First-principles data

compound, case, method, remark, maximum E_recoil over all Al atoms of the slab [eV], maximum E_recoil over all O atoms of the slab [eV], maximum E_recoil over all H atoms of the slab [eV]
α-Al2O3(0001) surface with 15.3 nm⁻² bridging OH groups, "one impact of a neutral 50 eV Ar atom, impinging normally, impact parameters 1.44 Å (H, 0.8 Å above the top) and 0.95 Å (O, at the top), slab 0 K", r2SCAN molecular dynamics, "the total energy wasn't well conserved; one trajectory, not a mean", 3.69, 9.78, 1.28